Computed values

formula; symmetry; system; theory; remark; result
monoclinic HfO2; P21/c; complex of a S dopant on an O site and an Y dopant on a Hf site, charge 0, spin 1/2, on the O site with 3 Hf at a mean 2.08 Å, about C1 symmetry, nucleus: O with 3 Hf at 2.06 to 2.24 Å and 1 S at 2.35 Å, 2.35 Å from the atom with the most spin; HSE; this charge is never the stable one; "isotropic ¹⁷O hyperfine coupling a -54.7 MHz; axial ¹⁷O hyperfine coupling b (A∥ = a + 2b) -47.0 MHz; quadrupole coupling eQVzz/h of ¹⁷O -3.16 MHz; field-gradient asymmetry η 0.29; net spin on the atom (in its Voronoi cell) 0.279 electrons; net s spin on the atom (in its PAW sphere) 0.008 electrons"
the reaction Ir(CH2CCH2)(CO)3* → Ir(CO)3* + CH2CCH2* on Ir(111) precovered with 6.2 CH3C per nm²; -; 1.61 nm² cell; harmonic transition-state theory on RPBE//rev-vdW-DF2; an adsorbed state may be short-lived; "log10 of the forward rate constant in s⁻¹ (200 °C) 9.6; log10 of the forward rate constant in s⁻¹ (300 °C) 10.2; log10 of the forward rate constant in s⁻¹ (400 °C) 10.6"
Ru; P63/mmc; dissolved K; PBEsol on r2SCAN geometries; the same calculation in r2SCAN missed its lab check on differences between solutes; equilibrium activation energy of diffusion by vacancies, from its most stable site 4.22 eV
zinc oxide ZnO; -; complex of an Ag dopant on a Zn site and a N dopant on an O site, charge 0, spin 1, about C1 symmetry, nucleus: Zn with 3 O at 1.95 to 1.98 Å and 1 N at 1.97 Å, 1.97 Å from the atom with the most spin; HSE; "the ground state is unsure; the isotropic part lacks core polarization"; "isotropic ⁶⁷Zn hyperfine coupling a -12.6 MHz; axial ⁶⁷Zn hyperfine coupling b (A∥ = a + 2b) 1.52 MHz"
HfZrO4; Pc; La on Zr's site next to Ta on Hf's site, polar orthorhombic phase, Hf and Zr in alternate (001) planes, charge -1, spin 1/2, about C1 symmetry, nucleus: Ta with 7 O at 1.93 to 2.30 Å, part of the defect and with the most spin; DD-PBE0 on HSE06 geometries; -; net spin on the atom (in its Voronoi cell) 0.673 electrons
initially clean Au(100) after adsorption of 23.8 H atoms per nm²; -; reaction H(g) → H(surface), 1.34 nm² cell; RPBE//r2SCAN+rVV10; "r2SCAN+rVV10 missed its lab check; a rebuilt layer, which a real surface needn't reach"; mean reaction energy (from zero up to this coverage) -1.89 eV
reaction Rh(acac)(cod)* → Rh(cod)* + acac* on Rh(111) precovered with 7.6 O per nm²; -; 1.57 nm² cell, acac: acetylacetonate, cod: 1,5-cyclooctadiene; RPBE//rev-vdW-DF2; "the layer rearranges into a higher form than its reference, and a lower one may exist; the layer has a lower arrangement that the search missed; the search may have missed a lower arrangement of the layer; the reactant is unbound in this method, so this means little"; activation barrier from the adsorbed reactant 1.27 eV
solid Pt(C8H8F6NO2)2 (C8H8F6NO2 has SMILES COCCN=C(C=C([O-])C(F)(F)F)C(F)(F)F); -; molecular crystal, space group P-1, 2 formula units per primitive cell, hypothetical packing copied from the Pd analogue, an ordered model of a disordered crystal; rev-vdW-DF2; "this method missed its lab check on differences between like compounds; melting and decomposition are ignored; this method overstates metal-organics' vapor pressures, on average over tenfold; this functional's sublimation energies depend on the pseudopotentials"; "log10 of the vapor pressure in Pa (25 °C) -4.4; log10 of the vapor pressure in Pa (75 °C) -0.9; log10 of the vapor pressure in Pa (125 °C) 1.6; log10 of the vapor pressure in Pa (175 °C) 3.6; sublimation temperature at a vapor pressure of 1 Torr 410 K"
alpha-quartz SiO2; P3221; complex of a S dopant on an O site and a missing O atom, charge -1, spin 1/2, about C1 symmetry, nucleus: O with 2 Si at 1.60 to 1.69 Å, 1.69 Å from the atom with the most spin; PBEsol on HSE06 geometries; a lower, rearranged state exists; "isotropic ¹⁷O hyperfine coupling a -72.5 MHz; axial ¹⁷O hyperfine coupling b (A∥ = a + 2b) -13.4 MHz; quadrupole coupling eQVzz/h of ¹⁷O -3.81 MHz; net spin on the atom (in its Voronoi cell) 0.089 electrons"
F diffusion along the coherent interface of W(001) with TiN(001); -; matched at 1:1 surface cells, rotated by 0°, TiN strained by 5.9% and 5.9%; r²SCAN; "this method missed its lab check; an idealized interface"; energy of the substitutional F above the most stable state of F there 0.93 eV
amorphous GaZnO_x (Ga/Zn = 2/1); -; "O atom (bonded to 3 Ga; 2.94 Å from the defect) at interstitial H (charge -1; as a hydroxyl; nearest metals Ga at 2.4 Å, Ga at 2.6 Å, Ga at 2.9 Å, Zn at 3.0 Å and Ga at 3.1 Å)"; r²SCAN; "not checked against measurements; a learned potential made the glass; metals trap two of the electrons; without the cell's charged background, about 0.2 eV higher per unit of positive charge; with the core hole its sign may differ"; "initial-state O 1s binding-energy shift (relative to its element's mean in the defect-free film) 0.64 eV; initial-state O 1s binding-energy shift (relative to the same atom without the defect) -0.04 eV"
beta-Ga2O3; C2/m; complex of a Li dopant on a Ga site and a Si dopant on a Ga site, charge -1, on the Ga site with 4 O at 1.84 to 1.87 Å and the Ga site with 6 O at 1.94 to 2.07 Å, atom: Li with 6 O at 2.00 to 2.25 Å, part of the defect; r²SCAN; -; Bader charge of Li (ground state) 0.87 e